Calculated properties

1. SbP5 (Cm): r²SCAN+D3(BJ) lattice parameter a 12.99 angstrom, unit cell dimension b 3.505 angstrom, c-axis lattice parameter 5.612 angstrom
2. PdLaMgSi₂ (I4̄m2, no. 119), As substituting for Si, 1 in 10: optB88-vdW (remark: doubtful: it includes the strain energy of another functional's geometry) substitution energy E_sub -0.56 eV